Simulation summary

r2SCAN predicts that an O atom (bonded to 4 In; 2.62 Å from the defect) at an O vacancy holding one H (charge +1; as H on metal; the missing O was bonded to 4 In; nearest metals In at 2.1 Å, In at 2.1 Å, In at 2.4 Å, In at 2.5 Å and In at 3.5 Å) in In₂O₃ with an amorphous structure (remark: not checked against measurements; a learned potential made the glass; without the cell's charged background, about 0.2 eV higher per unit of positive charge; with the core hole its sign may differ) has an initial-state O 1s core-level shift (CLS) from the mean O binding energy in the defect-free film of 0.91 eV and an O 1s binding energy shift without final-state effects, relative to the same atom in the absence of the defect of 0.32 eV. HSE06 ΔSCF on r2SCAN geometries gives an In atom (with a share of the trapped electrons; neighbours O at 2.10, 2.14, 2.21 and 2.57 Å; nearest metal Ga at 2.67 Å; 1.56 Å from the defect) at an O vacancy with one H 2.0 Å away (charge -1; as H on metal; the missing O was bonded to 1 In and 2 Ga; the metals nearest to the vacant site are Ga at 1.5 Å, In at 1.6 Å, Ga at 2.3 Å, Ga at 3.3 Å and Zn at 3.6 Å) in a-InGaZnO (In:Ga:Zn = 1:4:1) (remark: not checked against measurements; a learned potential made the glass; metals trap two of the electrons, and in HSE06 such forms are almost never as stable as charge +1; without the cell's charged background, about 0.2 eV higher per unit of positive charge) an In 3d binding energy relative to the average for indium in the defect-free film of -0.40 eV. HSE06 ΔSCF on r2SCAN+rVV10 geometries predicts that a surface O atom (bonded to 2 Ga, and to Hf of the adsorbate; 0.1 Å below the adsorbate-free surface's top heavy atom; one of 2 alike) beside intact adsorbed Hf(NMe2)4 on bare (010)-oriented β-Ga₂O₃ surface (adsorbate coverage of 0.73 per nm²) (remark: its lab check passed, but had no case like this; the surface is metastable, as it has a lower form; partly dissociated, with a bond stretched by over 18%; a bond of the surface opens) has an O 1s core ionization energy (relative to the vacuum level of the surface with no adsorbate, calibrated using one experimental peak) of 536.30 eV and an O 1s CLS relative to the substrate component of 0.01 eV. r2SCAN+rVV10 predicts that a free-standing (010) film of 6 cation layers cut from polar orthorhombic (Pca21) Hf0.5Zr0.5O2 (polar axis c, Hf and Zr in alternate planes, 2×1 cell, bare, doped with 1 Ti for Hf per 53 Å² cell, dopants in the middle layers) (remark: not checked against measurements) has a mean change on doping in the bond vectors of cation layer 1, counted from the surface, mean of both faces of 0.10 Å, a mean change on doping in the bond vectors of cation layer 2, counted from the surface, mean of both faces of 0.18 Å and a mean change on doping in the bond vectors of cation layer 3, counted from the surface, mean of both faces of 0.34 Å. r2SCAN gives an O atom (bonded to 2 In and 2 Ga; 3.71 Å from the defect) at an O vacancy holding one H (charge -1; as H on metal; the missing O was bonded to 3 Ga; nearest metals Ga at 1.7 Å, Ga at 2.0 Å, Ga at 2.2 Å, Ga at 3.0 Å and Zn at 3.3 Å) in InGaZnO₄ (amorphous, quench rate = 3 K/ps) (remark: not checked against measurements; a learned potential made the glass; metals trap two of the electrons, and in HSE06 such forms are almost never as stable as charge +1; without the cell's charged background, about 0.2 eV higher per unit of positive charge; with the core hole its sign may differ) an initial-state O 1s core-level shift (CLS) from the mean O binding energy in the defect-free film of 0.70 eV and an O 1s binding energy shift without final-state effects, relative to the same atom in the absence of the defect of -0.02 eV. r2SCAN+rVV10 on rev-vdW-DF2 geometries gives an ordered monolayer of the carboxylic acid C13H26O2 (R-COOH → RCOO* + ½ H2, R = dodecyl) on bare Ni(111) substrate (molecular coverage 3.85 nm⁻², 1 per periodic cell) (remark: not checked against measurements) a monolayer formation energy per molecule from the uncoated substrate and the vapor (negative values favorable) of -2.14 eV and a work function Φ of the uncoated substrate of 5.00 eV. DD-PBE0 on HSE06 geometries gives the Te_Si–Al_Si complex in Si (charge 0, spin 1/2, about C3v symmetry, nucleus: Si with 4 Si at 2.35 to 2.36 Å, 3.64 Å from the atom with the most spin, mean of 6 alike) (remark: the cell is far too small for this state) a net spin within the atom's Voronoi cell of 0.011 electrons. binary-encounter-Bethe (BEB) theory on G0W0 levels//ωB97X-D3(BJ) predicts that gaseous InCl3(NH3) (name: amminetrichloroindium) (remark: not checked against measurements) has a total ionization cross section at an incident electron energy of 12 eV of 0.362 Å², a total ionization cross section at an incident electron energy of 15 eV of 2.88 Å², a total ionization cross section at an incident electron energy of 20 eV of 6.84 Å², a total ionization cross section at an incident electron energy of 30 eV of 12.2 Å², a total ionization cross section at an incident electron energy of 50 eV of 16.5 Å² and a total ionization cross section at an incident electron energy of 70 eV of 17.4 Å². B2GP-PLYP-D3(BJ)//ωB97X-D3(BJ) predicts that the gas-phase dissociative ionization e⁻ + CrCp(CO)(NO) → CrCp(NO)⁺ + CO + 2 e⁻ (remark: not checked against measurements; a ground state's spin is unsure) has a thermochemical threshold E_th(0 K) of 7.94 eV. rev-vdW-DF2 predicts that the reaction Ta((CH3)3CN)(N(CH3)2)2(NH2)* → Ta((CH3)3CN)(N(CH3)2)2(NH)* + H* on N-terminated ε-TaN(10-11) has a net adsorbate charge at the transition state from Bader analysis of -0.60 e and a ZPE correction to E_a,fwd of -0.18 eV. r2SCAN+rVV10 gives the reaction PH2* + H* → PH* + H2(g) (elimination from an adsorbed fragment; the group's H leaves with the other site's H, and its P atom bonds to that site) at two bonded surface atoms (In-PH2 and As-H) on InAs (110) surface, otherwise clean (1.57 nm² surface cell) (remark: the surface rearranged as it relaxed) a new P-As bond length in the product of 2.37 Å. rev-vdW-DF2 predicts that CHCCHCHCHO adsorbed on the Pt(111) surface (remark: this method missed its lab check on binding energies) has a ΔG_ads (harmonic approximation, 200 °C, 10 Pa) of -1.72 eV, a ΔG_ads (harmonic approximation, 300 °C, 10 Pa) of -1.39 eV and a ΔG_ads (harmonic approximation, 400 °C, 10 Pa) of -1.07 eV. rev-vdW-DF2 predicts that the band of the symmetric C-H stretch of CH3 bonded to Si (one mode per cell) at the reacting site after the step SiHMe3 → SiMe3* + H* on adsorbate-free Mo(110) (cell area 1.1 nm²) (remark: such values missed their lab check in r2SCAN+rVV10; the product may have lower forms) has an ω_harm of 2918 1/cm. PBEsol ΔSCF on r2SCAN+rVV10 geometries gives a surface O atom (bonded to H and 2 Zn; donating an H bond to O; 0.2 Å above the adsorbate-free surface's top heavy atom) beside the adsorbed product of the step O-ZnEt* + H2O2 → O-Zn(OEt)* + H2O (earlier: ZnEt2 binds at O-H and loses Et as C2H6) on hydroxylated wz-ZnO(0001) (5.6 μ-OH nm⁻²) (adsorbate coverage of 0.92 per nm²) (remark: its lab check passed, but had no case like this; the slab has an unscreened polarization field; the slab's own field lowers the top's lines by roughly 0.2 eV against the substrate's; the product may have lower forms) an O 1s core ionization energy (relative to the vacuum level of the surface with no adsorbate, calibrated using one experimental peak) of 533.47 eV and an O 1s CLS relative to the substrate component of -0.05 eV. TASK on r2SCAN geometries predicts that 4H-SiC (space group P6₃mc) in which O replaces 6.25% of the Si atoms (3.0×10²¹ cm⁻³) (neutral dopants periodically arranged on quasi-cubic sites (4 C neighbors, C_s symmetry), undoped lattice constants from r2SCAN, SOC omitted) (remark: not checked against measurements; the structure may be peculiar to so small a cell; another form is close in energy, and other methods may prefer it; one dopant per cell can't show mixed charge states) has a free carriers per dopant in the host bands of 0.00. r2SCAN with half a core hole gives an O atom (neighbours Zn at 1.89 Å (which has 3 O), Zn at 2.07 Å (4 O), In at 2.29 Å (6 O), In at 2.32 Å (5 O); 2.3 Å from the defect) at an O vacancy (charge 0; the missing O was bonded to 5 Zn; nearest metals Zn at 1.7 Å, Zn at 1.8 Å, Zn at 2.0 Å, Zn at 2.1 Å and Zn at 2.5 Å) in In-Zn-O in the amorphous phase (In:Zn at. ratio 1:2) (broadened by 1 eV, energy scale aligned to the experimental peak of ZnO) (remark: not checked against measurements; a learned potential made the glass; it may ionize in a larger cell) a peak absorption cross section at the oxygen K edge (1st peak out of 3) of 1.31 Mb, an O K-edge absorption cross section at the 2nd of 3 peaks of 0.71 Mb and an O K-edge XAS peak height (absolute cross section, 3rd of 3 peaks) of 0.57 Mb.